Q: What does DFT-PBEsol give for SrMg5Sb4 [P-3m1] (remark: doubtful)?
A: The static relative permittivity is 21.8.

Q: What does DFT-r2SCAN give for CaSiF₆ [Fm-3m]?
A: The static relative permittivity is 4.2.

Q: What does r2SCAN+D4 give for LiTlS [P3m1] (shear strain of +3.38% between the [0001] and [1-100] directions)?
A: The static relative permittivity is 13.6.

Q: What does DFT-r2SCAN give for BaCaS2O8 [R-3]?
A: The static relative permittivity is 7.7.